## YPt₄Ge(001) surface (Pmma), 13.7 Å film
GGA-PBEsol results
density of electronic states g(E) within roughly 0.2 eV on either side of the Fermi level: 0.403 states/eV per atom

## ordered CdSe₀.₂₅Te₀.₇₅ (Amm2)
LDA results
hole conductivity effective mass (directional harmonic mean): 0.134 m_e

## YCo₂BGe (I4mm)
MACE-MPA-0 (machine-learned potential) results
lowest ω_opt(Γ) (< 0 if imaginary): 136.1 cm-1

## Ba₂Au₄ZnGe₃ (P-4m2), neutral v_Au (site 1 of 3), 30-atom cell, from the pure elements
HSE06 results
remark: doubtful: it includes the strain energy of another functional's geometry
formation energy E_f: 0.86 eV

## BaRh2In5 (Immm)
PET-OMAD-S (machine-learned potential) results
lowest ω_opt(Γ) (< 0 if imaginary): 34.07 cm-1

## SrMgIrGe2 (I-4m2)
r²SCAN results
density of electronic states g(E) within roughly 0.4 eV on either side of the Fermi level: 0.525 states/eV per atom

## orthorhombic RuB₂, Ga_B, 1 in 16
r²SCAN results
remark: doubtful: two programs disagree under PBEsol
average nearest-neighbor distance at the 3-coordinate dopant site: 2.120 Å

## stannite Cu₂CdSnSe₄ (I-42m), Co_Cu, 1 in 8
r²SCAN results
lattice parameter a: 5.864 Å
length of lattice vector c: 11.51 Å
average nearest-neighbor distance at the 4-coordinate dopant site: 2.417 Å
volume change per atom: 0.694 %

## Hf₅Ru₄Ni(110) surface (P4/mmm), 9.0 Å film
GGA-PBEsol results
surface energy per unit area: 2.31 J/m²

## Cs2SnCl2I2 (I4/mmm), (100) surface, 8.3 Å film
SevenNet-l3i5 (machine-learned potential) results
surface energy per unit area: 0.10 J/m²

## ZrPtCuAl (F-43m)
EAM (force field) results
elastic stiffness constant C11: 114.5 GPa
elastic stiffness constant C12: 119.7 GPa
elastic stiffness constant C44: 42.84 GPa

## ordered GaP₀.₅As₀.₅ (Pmc2₁)
HSE06 results
mean atomic volume: 21.6 Å³ per atom

## CsSiTe₃ (Cc), neutral v_Te (site 4 of 6), 40-atom cell, from the pure elements
r²SCAN results
formation energy E_f: 1.45 eV

## rhombohedral BaBiO₃(11-20) surface, 12.4 Å film
HSEsol results
calculated direct band gap: 2.364 eV

## ordered Cd₀.₅Zn₀.₅S (Pmc2₁)
GW (G₀W₀@PBEsol) results
calculated direct band gap: 2.449 eV

## Rb₂Co₂NiS₄ (Fmmm)
GGA-PBEsol results
E_form: -0.73 eV atom⁻¹